formula, space group, system, theory, volume [Å³ per atom]
PdAg2Se, Cmcm, -0.75% biaxial strain in the (001) plane, DFT (PBEsol), 17.5
FeIr4In3, P4/mmm, +2.4% biaxial strain in the (001) plane, r2SCAN meta-GGA, 16.1